Si2Th3(100) (P4/mbm), top layer a half-occupied layer of Th, then Si by r²SCAN => directionally averaged tensile surface stress 1.4 N/m
Ni4ZnZr(100) (F-43m), top layer a half-occupied layer of Zn, then 2 Ni by r²SCAN => directionally averaged tensile surface stress 1.8 N/m